Simulation summary

* Ni2CuAl [Pmm2, #25]: GGA-PBEsol frequency of the lowest Γ-point optical mode (negative values denote imaginary frequencies) 140.4 1/cm
* Re2SiGe [P21]: PET-OMat-S (machine-learned potential) frequency of the lowest Γ-point optical mode (negative values denote imaginary frequencies) 86.53 1/cm